First-principles data

crystal, system, theory, remark, "200 °C forward rate constant, log10(k/s⁻¹)", "300 °C forward rate constant, log10(k/s⁻¹)", "400 °C forward rate constant, log10(k/s⁻¹)", "log10 of the reverse rate constant in s⁻¹ at 300 °C, per site at unit coverages"
the reaction CH2CNCH2* → CH2NCCH* + H* on Al/Cu-terminated η2-CuAl(001) (axes b < c < a), -, harmonic transition-state theory on r²SCAN+rVV10//rev-vdW-DF2, the same calculation in rev-vdW-DF2 missed its lab check on barriers, -3.6, -0.5, 1.7, 2.2
the reaction N2H4* → NH2NH* + H* on Ru(10-15) precovered with 1.2 chd per nm², "1.69 nm² cell, chd: 1,3-cyclohexadiene", harmonic transition-state theory on r²SCAN+rVV10//rev-vdW-DF2, the same calculation in rev-vdW-DF2 missed its lab check on clean surfaces' barriers, 7.8, 8.7, 9.4, 0.2